Calculated properties

Calculations on [Pt(cyclo-C(CH2)CHCHCHCH)(CH3)3] adsorbed on the (111) surface of platinum with rev-vdW-DF2 (remark: an adsorbate's ring lies on the surface, and has nearly left its metal) yield a shortest Pt_ads–Pt_surf distance of 2.66 angstrom, a shortest C–Pt bond length between adsorbate and surface of 2.07 angstrom, a maximum C-C bond length within the adsorbate of 1.50 angstrom and a maximum Pt-C bond length within the adsorbate of 2.23 angstrom.